Computed values

crystal  symmetry  theory  ε(0)
MgSn(BO3)2  R-3  r2SCAN meta-GGA  8
Mg4Te3S  Pmm2, No. 25  HSE06 hybrid DFT  7
GaGd2SbO7  Imma, No. 74  r2SCAN, with HSE06's ε∞  22
RhSr2O3  Immm, No. 71  PBEsol+U  18